Computed values

SrCaPd₂CuGe₃ [P1], +1% uniaxial strain along [001] by PBEsol -> mean density of states in a window of roughly ±0.4 eV centred on EF 0.567 states/eV per atom, strain energy per atom 0.290 meV per atom, uniaxial stress (+ tensile, − compressive) 0.534 GPa
MoCo3NiSi7 [Pmm2] by optPBE-vdW -> mean density of states in a window of roughly ±0.4 eV centred on EF 0.324 states/eV per atom
CsCl-type CoSi [Pm-3m], no spin by MN15-L -> mean density of states in a window of roughly ±0.4 eV centred on EF 0.859 states/eV per atom
BaAg₂CuF₈ [I-4], at 15 GPa by vdW-DF-C09 (remark: doubtful: the run may have ended in a false, metastable or unconverged electronic or spin state) -> mean density of states in a window of roughly ±0.4 eV centred on EF 0.366 states/eV per atom, maximum local spin moment 0.000 μB
NbS2 [P63/mmc], -3% uniaxial strain along [11-20] by HSE06+D3(BJ) -> mean density of states in a window of roughly ±0.4 eV centred on EF 0.446 states/eV per atom, strain energy per atom 10.00 meV per atom, uniaxial stress (+ tensile, − compressive) -6.336 GPa
HfNb₃Si₂C₆ [P3m1], on the lattice of HfTi3Si2C6 by HSE06 -> mean density of states in a window of roughly ±0.4 eV centred on EF 0.269 states/eV per atom
Ba5ZnCd5 [Amm2], +2% biaxial strain in the (001) plane, other dimensions held by PBEsol -> mean density of states in a window of roughly ±0.4 eV centred on EF 0.891 states/eV per atom, strain energy per atom 4.652 meV per atom, average in-plane stress (σxx + σyy)/2 (tensile > 0) 1.060 GPa
GePb₂ [P-3m1] by r2SCAN -> mean density of states in a window of roughly ±0.4 eV centred on EF 0.513 states/eV per atom
V₄CdO₁₀ [Amm2] by r2SCAN -> mean density of states in a window of roughly ±0.4 eV centred on EF 0.207 states/eV per atom, spin polarisation in the vicinity of the Fermi level 88.01 %, maximum local spin moment 0.699 μB
ScV₂B₆ [P6/mmm], P6/mmm order with 42% unlike pairs by r2SCAN -> mean density of states in a window of roughly ±0.4 eV centred on EF 0.290 states/eV per atom, E − E(P6/mmm order, 50% unlike pairs) -17.71 meV per atom
Ti₃Ru₃IrPt₂Sn₃ [Imm2], +0.75% uniaxial strain along [100] by r2SCAN (remark: doubtful: the average over energy may be far from the value at the Fermi level itself, and can even change the other way) -> mean density of states in a window of roughly ±0.4 eV centred on EF 0.322 states/eV per atom
NbWMn₂ [P4/mmm], P4/mmm order with 67% unlike pairs by r2SCAN -> mean density of states in a window of roughly ±0.4 eV centred on EF 0.758 states/eV per atom, energy relative to the Fm-3m ordering 1.553 meV per atom
Ag3Cd2AsO6 [C2/m], +1.2% shear strain between [010] and [100] by PBEsol -> mean density of states in a window of roughly ±0.4 eV centred on EF 0.152 states/eV per atom, strain energy per atom 0.220 meV per atom, stress in shear 0.427 GPa
HfZr2Pt4Ge4 [Immm], on the lattice of HfZr2Ni4Ge4 by BEEF-vdW -> mean density of states in a window of roughly ±0.4 eV centred on EF 0.287 states/eV per atom
Sn₅Pb₄Si₃ [P3m1], -1.5% biaxial strain in the (11-20) plane by PBEsol -> mean density of states in a window of roughly ±0.4 eV centred on EF 0.242 states/eV per atom, strain energy per atom 3.304 meV per atom, average in-plane stress (σxx + σyy)/2 (tensile > 0) -1.130 GPa
Ag₁₂Al₅Zn [P-62m] by PBEsol -> mean density of states in a window of roughly ±0.4 eV centred on EF 0.206 states/eV per atom
HfW2N3 [P21/m] by LDA -> mean density of states in a window of roughly ±0.4 eV centred on EF 0.283 states/eV per atom
PuGe₃ [Pm-3m] by PBEsol (remark: not the ground state) -> mean density of states in a window of roughly ±0.4 eV centred on EF 1.272 states/eV per atom, maximum local spin moment 4.636 μB
W₂Rh₂CoAl₅ [P1], P1 order by r²SCAN+rVV10 -> mean density of states in a window of roughly ±0.4 eV centred on EF 0.414 states/eV per atom
Ba₄NiAgO₈ [Cmmm], -1% uniaxial strain along [100] by PBEsol -> mean density of states in a window of roughly ±0.4 eV centred on EF 0.747 states/eV per atom, spin polarisation in the vicinity of the Fermi level -18.85 %, maximum local spin moment 0.282 μB, strain energy per atom 0.759 meV per atom, uniaxial stress (+ tensile, − compressive) -1.419 GPa
W₄Ta₃Mo₉ [Pm-3m], +2.4% biaxial strain in the (110) plane by r2SCAN -> mean density of states in a window of roughly ±0.4 eV centred on EF 0.445 states/eV per atom, strain energy per atom 22.75 meV per atom, average in-plane stress (σxx + σyy)/2 (tensile > 0) 9.630 GPa
FePtPd3Ir3 [Pmm2], spins up-up-down by PBEsol+SOC -> mean density of states in a window of roughly ±0.4 eV centred on EF 1.129 states/eV per atom, maximum local spin moment 2.851 μB, maximum magnitude of the site-projected orbital moment 0.109 μB, ΔE vs. the FM-start solution -28.89 meV per Fe atom
Hf₄TiNbN₆ [P3m1] by LDA -> mean density of states in a window of roughly ±0.4 eV centred on EF 0.337 states/eV per atom
Si₅Ge₆C [Pm], at 3 GPa by HSE06 -> mean density of states in a window of roughly ±0.4 eV centred on EF 0.031 states/eV per atom